Calculated properties

At the r2SCAN meta-GGA level, KNa3Co2O6 in P1 shows a density of 2.95 g/cm3, a formation energy ΔE_cp relative to the most competing phases of 42 meV/atom and a cohesive energy of 3.99 eV per atom.